Simulation summary

Within revTPSS, hexagonal W2N (space group No. 194) is found to have a mean atomic volume of 11.9 A^3/atom. V3NbC2N2 (space group Pmm2) was studied in DFT-PBEsol, where its net magnetic moment μ equals 0.02 μB per atom. Within DFT-PBEsol, orthorhombic Ti2CuAl (space group No. 47) is found to have a lowest optical-branch frequency at the BZ center (negative for an imaginary mode) of 157.7 1/cm, an electron-phonon interaction constant lambda of 0.481 and an electron mean free path λ (300 K) of 3.852 nm. trigonal SrMgS2O8 (space group No. 164) (on the lattice of CaMgS2O8) was studied in DD-r²SCANH, where its computed minimum direct band gap equals 10.59 eV.